crystal	space group	case	method	remark	result
orthorhombic FePdZr	Imma, orthorhombic	-	GGA-PBE	-	mean density of states in a window of roughly ±0.2 eV centred on E_F 1.102 states/eV per atom; spin polarisation in the vicinity of the Fermi level -39.86 %; maximum site-projected spin moment 2.207 Bohr magnetons
rhombohedral BrClLiNa	R3m, rhombohedral	at 1.5 GPa	DFT-LDA	-	volume 19 Å³/atom
AuAlSe2	-	sheet, +3% biaxial strain in its plane	GGA-PBE	doubtful	electron affinity χ 4.7 eV
cubic CuNi	Pm-3m, cubic	-	MEAM (force field)	-	energy relative to the CuPt-type phase 140.7 meV/atom